CaSnTeO₆ (P3̄1c), (0001) surface plane, terminated by half a layer of Ca over 3 O by r2SCAN -> outer atoms move out from slab middle (Ca) -0.53 Å
IrPTe (Pbca), Ge at the P position (Ge_P) by r2SCAN with HSE06 band edges -> transition level above valence band (0/-1) 0.02 eV, transition level below conduction band (0/-1) 1.51 eV
Ba₄Si₃Br₂ (P2₁/c), (100) surface plane, terminated by Br over Br by r2SCAN+rVV10 -> tensile surface stress averaged over directions 0.1 N/m
CdZn₃Se₄ (Amm2), Al at the Zn position (Al_Zn), site 4e at 0.5 0.25 0.25 by HSE06 -> transition level above valence band (+1/0) 2.01 eV, transition level below conduction band (+1/0) 0.02 eV
K₃Mn₂O₈ (R3̄m), (011̄2) surface plane, terminated by O over K by r2SCAN -> tensile surface stress averaged over directions 0.5 N/m
fluorite-type CaF₂, interstitial N (Nᵢ) diffusion, q=-1, unpaired electrons: 2 by RPA+ on HSE06's orbitals (remark: this method missed its lab check) -> migration barrier (in all three dimensions) 0.65 eV
triclinic La₂W₂O₉, C at the O position (C_O), site 2i at 0.49 0.15 0.72 by r2SCAN with HSE06 band edges (remark: further charges may be stable) -> zero phonon line (hole capture at charge +2) 2.41 eV, relaxation energy (hole capture at charge +2) 1.71 eV
BaPt₅ (P6/mmm), (0001) surface plane, terminated by BaPt₂ over 3 Pt by r2SCAN -> work function 3.60 eV
tetragonal Sr₂MgMoO₆, Mn at the Mg position (Mn_Mg) by r2SCAN with HSE06 band edges -> unpaired electrons (charge +5) 2, unpaired electrons (charge +2) 3, unpaired electrons (charge +1) 4, unpaired electrons (charge 0) 5
SnTe (Pnma), Te vacancy, in the growth that favours it most by r2SCAN+rVV10 with HSE06 band edges (remark: further charges may be stable) -> formation energy with Fermi level at valence band top (charge +2) 1.04 eV, formation energy with Fermi level at valence band top (charge +1) 1.47 eV, formation energy with Fermi level at valence band top (charge 0) 1.42 eV
CuB₀.₂₅Ga₀.₇₅S₂ (I4̄2d), random mixed crystal by r2SCAN -> volume 17.4 Å³ per atom
TaRhP (Pnma), (100) surface plane, terminated by Ta over Rh by r2SCAN -> tensile surface stress averaged over directions -2.4 N/m
Zn8TeSe7 (F-43m), Se on Te's site, in the growth that favours it most by r2SCAN with HSE06 band edges (remark: Its formation energy is below zero at every Fermi level, so either the crystal takes up this defect in bulk, or a competing phase that would limit it isn't listed) -> formation energy with Fermi level in mid gap -0.25 eV
FeAlO(PO₄) (P2₁/c), (010) surface plane, terminated by O over AlO₂, from the bulk band edges by HSE06 -> electron affinity 3.23 eV
Ti₂PbC MAX phase, (101̄1) surface plane, terminated by Ti over C by r2SCAN -> work function 3.31 eV
beta-CrPO₄, (112) surface plane, terminated by O over O by r2SCAN+U -> surface energy 1.07 J/m²
LaAs2 (P21/c), Se on As's site, site 4e at 0.46 0.15 0.67, in the growth that favours it most by r2SCAN+rVV10 with HSE06 band edges -> formation energy with Fermi level at valence band top (charge +1) 0.78 eV, formation energy with Fermi level at valence band top (charge 0) 0.88 eV, formation energy with Fermi level at valence band top (charge -1) 1.01 eV
CaAu₃Al₇ (R3̄c), (101̄1) surface plane, terminated by half a layer of AuAl over Al by r2SCAN -> outer atoms move out from slab middle (Au) -0.20 Å, outer atoms move out from slab middle (Al) -0.23 Å
SrCaZnP₂ (Cmc2₁), Zn vacancy (V_Zn), in the growth that favours it most by r2SCAN with HSE06 band edges (remark: further charges may be stable) -> formation energy with Fermi level at valence band top (charge +2) 1.44 eV, formation energy with Fermi level at valence band top (charge +1) 1.92 eV, formation energy with Fermi level at valence band top (charge 0) 2.05 eV, formation energy with Fermi level at valence band top (charge -2) 2.17 eV
monoclinic ZrO₂, Al–N complex (Al_Zr–N_O) by HSE06 (remark: shallow levels aren't counted) -> lowest stable charge -2 e
C₉H₅CrNO₄ (P2₁/c), N vacancy (V_N) by r2SCAN+rVV10 with HSE06 band edges -> transition level above valence band (0/-1) 1.56 eV, transition level below conduction band (0/-1) 1.14 eV
Al8SbAs7 (F-43m), (110) surface, ending in Al4As4 over Al4SbAs3, from the bulk band edges by r2SCAN -> ionization potential 5.35 eV
marcasite-type RuTe₂ (Pnnm), H interstitial (Hᵢ) by r2SCAN with HSE06 band edges -> transition level above valence band (+1/-1) 0.88 eV, transition level below conduction band (+1/-1) 0.20 eV
Hf₂Pd₂AlSb (I4̄2d), Pd vacancy (V_Pd), in the growth that favours it most by r2SCAN with HSE06 band edges -> formation energy with Fermi level at valence band top (charge 0) 1.96 eV